Calculated properties

We ran PBE0-D3(BJ)//ωB97X-D3(BJ) on the dissociative (e,2e) reaction of gas-phase CH2FBr leading to neutral CH2F and the Br⁺ ion and found that its thermochemical threshold energy at 0 K is 14.66 eV.

When the gas-phase dissociative ionization e⁻ + BMeCl2 → BMeCl⁺ + Cl + 2 e⁻ is calculated with B2GP-PLYP-D3(BJ)//ωB97X-D3(BJ) (remark: not checked against measurements), the thermochemical threshold energy at 0 K is 11.78 eV.